Simulation summary

compound, space group, method, remark, magnetic moment [μB per atom]
rhombohedral Fe3Co2Ga3, R3m, r2SCAN, -, 1.2
orthorhombic CsSrP, Pnma, r2SCAN, -, 0.0
Ho3PdGe3, C2/m, r2SCAN, 4f moments left out, 0.0
orthorhombic Ca2Ni3, Cmce, r2SCAN, -, 0.0
monoclinic K3SiTe3, C2/m, r²SCAN+rVV10, -, 0.0
tetragonal HgZn4TeSe4, I-4m2, r²SCAN+rVV10, -, 0.0
tetragonal CsNa6Au2, P4/mmm, r²SCAN+rVV10, -, 0.0
PaPt3, P63/mmc, r2SCAN, -, 0.0